1. Zn3GeP2Se2 (Pm, no. 6): HSE06 computed energy gap 0.59 eV
2. WTe2 (R3m, no. 160): HSE06+D3 computed energy gap 1.07 eV; vs observed: WTe2 (1T'): band gap 0.06 eV (monolayer, film, epitaxial, approximate, spin-orbit gap, STS and ARPES)
3. GaSiCN (P3m1): DD-r2SCANH with spin-orbit coupling computed energy gap 4.54 eV
4. InSi2P (Pmn2_1, no. 31): DD-RSH-CAM with spin-orbit coupling computed energy gap 1.34 eV